Simulation summary

Compound & System & Theory & Remark & log10 k (k in s⁻¹, reaction from the adsorbed state, 25 °C) & log10 k (k in s⁻¹, reaction from the adsorbed state, 250 °C) & log10 k (k in s⁻¹, reaction from the adsorbed state, 600 °C) \\
\hline
hydroxylated α-cristobalite SiO2(101) (4.9 OH/nm², single silanols) & etch step (*O)3Si(NH2) + HCl(g) → (*O)2SiCl(NH2) + *OH (HCl breaking the Si-O back bond), cell area 1.63 nm² & transition-state theory on HSE06-D3(BJ)//r2SCAN+rVV10 with a CCSD(T) cluster correction & r2SCAN+rVV10 missed its lab check on barriers; a higher saddle may lie on the way; a proton is already shared or passed in the adsorbed state & -19.9 & -5.9 & 1.7 \\